Simulation summary

Formula & Symmetry & System & Theory & Remark & Result \\
\hline
free-standing HfO$_2$ slab (parent phase: polar orthorhombic Pca21, orientation: (111), cation layers: 5) & - & polar axis ∥ c, biaxial strain ε = -1.5%, 1 × (OH⁻ on the +P face, H⁺ on the −P face) added per 44 Å² surface cell & r²SCAN+rVV10 & not checked against measurements & average M–O_2c bond length on the negative polar face 1.99 Å; average Bader charge of O bonded to 2 cations at the negative polar face -1.27 e; average M–O_3c bond length on the negative polar face 2.12 Å; average Bader charge of O bonded to 3 cations at the negative polar face -1.33 e; average M–O_4c bond length on the negative polar face 2.16 Å; average Bader charge of O bonded to 4 cations at the negative polar face -1.33 e \\
silicon & Fd$\bar{3}$m, no. 227 & periodically ordered alloy containing 1 Be_Si per 16 Si lattice sites, neutral Si$_{15}$Be supercell, space group F$\bar{4}$3m, (111)[11$\bar{2}$] shear, all other stress components relaxed & PBEsol & not checked against measurements; earlier instabilities weren't tested & ideal shear strength (first maximum of the true stress) 6.11 GPa; shear strain (engineering) at peak stress 31.5 %; solute-induced relative change in the ideal shear strength (ISS) of the host -8.8 % \\